DFT results

InGaZnO4 with an amorphous structure, O atom (bonded to 1 In and 2 Ga at 1.85 to 2.10 Å) (the lower in coupling of 2 such), defect-free, melt-quenched sample 2
functional: LAK on r2SCAN geometries
remark: such values missed their lab check; a learned potential made the glass
C_Q(¹⁷O): 4.77 MHz